Simulation summary

optB88-vdW//r2SCAN+rVV10 predicts that diethyl disulfide adsorbed on SiOCH, modeled as methylated amorphous SiO2 with 2.8 Si-CH3 and 1.4 OH per nm² (1.45 nm² supercell) (remark: not checked against measurements; one patch of a glass that a learned potential made; the slab may have a lower form) has a molecular adsorption energy (negative if bound) of -0.96 eV. r2SCAN+rVV10 gives pentakis(dimethylamido)tantalum adsorbed on a full inhibitor layer of bis(dimethylamino)dimethylsilane (bound by SiMe2(NMe2)2 → SiC4H12N* + C2H6N*; 1.3 per nm²), less one molecule per cell, on bare W(110) slab (1.48 nm² supercell) (remark: not checked against measurements) a molecular adsorption energy (negative if bound) of -1.23 eV. optB88-vdW//r2SCAN+rVV10 gives trichloro(cyclopentadienyl)hafnium adsorbed on a full inhibitor layer of acetylacetone (enol) (bound by Hacac → C5H7O2* + ½ H2; 2.5 per nm²) on bare Ru(0001) (1.57 nm² cell) (remark: not checked against measurements) a molecular adsorption energy (negative if bound) of -0.86 eV. optB88-vdW//r2SCAN+rVV10 predicts that methoxo(methyl)bis(methylcyclopentadienyl)hafnium adsorbed on a full inhibitor layer of acetic acid (bound by AcOH + NH2* → C2H3O2* + NH3; 4.3 per nm²), less one molecule per cell, on amorphous Si3N4 with 4.3 NH2 and 4.3 NH per 100 Å² of surface (1.16 nm² supercell) (remark: not checked against measurements; one patch of a glass that a learned potential made; the slab has a lower form) has a molecular adsorption energy (negative if bound) of -1.34 eV.